At the SevenNet-0 (machine-learned potential) level, ZrSnSe₄ (I4̄, No. 82) shows an average volume per atom of 33.5 Å³ per atom. At the DFT (r2SCAN) level, MoSb (Pm3̄m, No. 221) shows a B_0 of 173 GPa. At the RPBE level, MgZn₂O₃ (Imm2, No. 44) shows an effective mass of electrons of 0.25 m₀. At the PET-OMAD-S (machine-learned potential) level, HfZrO4 (P-4m2) (+0.8% biaxial strain in the (110) plane) shows an average volume per atom of 11.1 Å³ per atom. According to PET-OMat-S (machine-learned potential), Ca3TaO4 (Pm-3m) has a Voigt-Reuss-Hill Poisson ratio ν_VRH of 0.276, a longitudinal sound velocity v_l (polycrystalline) of 5.946 km s⁻¹, a transverse acoustic velocity v_T in polycrystalline form of 3.310 km s⁻¹ and an elastic-constant Debye temperature T_D of 467.1 K. According to DFT (PBEsol), BaPI (Cc, No. 9) (biaxial ε_∥ = +1.2%, (100) plane) has an average volume per atom of 35.2 Å³ per atom. In the lab, Ge (diamond, Fd-3m) shows a highest zone-centre phonon of 300.7 cm⁻¹ (single crystal, 298 K, Raman scattering). According to PET-MAD-S 1.6 (machine-learned potential), 4H-germanium (remark: without LO-TO splitting) has a top zone-centre optical mode of 288 1/cm. At the hybrid DFT (HSE06) level, BeCdNI (P3m1, No. 156) (at 5 gigapascals) shows a calculated smallest direct gap of 1.855 eV. According to hybrid DFT (HSE06), CsReS₄ (I4₁/amd, No. 141) has a calculated smallest direct gap of 1.889 eV. According to DFT (PBE), rock-salt TiN (Fm-3m) (+1.5% uniaxial strain along [001]) (remark: without LO-TO splitting) has a top zone-centre optical mode of 510 1/cm. According to DFT (PBE), InBSb2 (Cm) has an electronic density of states near the Fermi level (within about 0.2 eV) of 0.446 states/eV per atom. According to DFT (PBE), zinc pyroarsenate (C2/m, No. 12) (biaxial ε_∥ = +0.5%, (100) plane) has an a-axis lattice constant of 6.743 Å, a unit-cell edge length b of 8.655 Å, a lattice constant c of 4.900 Å, a theoretical density of 4.718 g cm⁻³, a mean nearest-neighbour distance of 1.777 Å and a minimum first-shell distance around O of 1.711 Å.